Calculated properties

compound	space group	case	method	difference in total cell magnetic moment (with minus without one interstitial He atom) [μB]
orthorhombic Hf(CN$_{2}$)$_{2}$	No. 60	$\mathrm{He_{i}}$ center	DFT-r2SCAN	0.00